Formula & Symmetry & Case & Functional & Volume [Å³/atom] \\
\hline
Pd$_{4}$MgSr$_{2}$Sb$_{3}$ & P$\bar{4}$m2 & ε$_{biax}$ = +1.2% in the (100) plane & PBEsol & 22.6 \\
Cd5Zn2Se7 & R3m & - & Stillinger-Weber (force field) & 26.1 \\
BeCdSnO4 & I-4 & - & TM & 13.3 \\
RbClF & I4/mmm & - & SevenNet-l3i5 (machine-learned potential) & 26.2 \\
MgNi2Ga & P4/mmm & - & PBEsol & 12.8 \\
AuAg$_{2}$RbS$_{2}$ & C2/c & - & r2SCAN & 28.4 \\
NbAlBa$_{2}$O$_{6}$ & Fm$\bar{3}$m & ε$_{biax}$ = +1% in the (111) plane & r2SCAN & 12.9 \\
TaLaMgBaO$_{6}$ & F$\bar{4}$3m & - & BEEF-vdW & 13.4 \\